Computed values

trigonal CsRbRuF6 [#149] by r2SCAN → depth of the opposite-spin valence-band top below the VBM 0.72 eV
tetragonal GdCm(PO4)2 [#119] by r2SCAN → depth of the opposite-spin valence-band top below the VBM 0.74 eV
tetragonal Li2GdYF8 [#82] by r2SCAN → depth of the opposite-spin valence-band top below the VBM 0.37 eV
monoclinic K3InF7 [#8] by r2SCAN → depth of the opposite-spin valence-band top below the VBM 0.01 eV